Computed values

Formula	Space group	Functional	Remark	Result
MnMo3Co4	I4/mmm	MACE-MPA-0 (machine-learned potential)	-	ΔE_f 0.05 eV atom⁻¹
WCrB2	Amm2	HSE	-	lowest ω_opt(Γ) (< 0 if imaginary) 222.3 cm⁻¹
LaGaSi2	P-3m1	r²SCAN	-	lowest ω_opt(Γ) (< 0 if imaginary) 59.01 cm⁻¹
tetragonal OsScLa	P4/nmm	r²SCAN	doubtful: two programs disagree under PBEsol	bare in-plane plasma frequency ω_p,ab 2.872 eV; mean ρ_0 × λ over crystal directions 21.17 10⁻¹⁶ Ω m²; basal-plane ρλ 21.72 10⁻¹⁶ Ω m²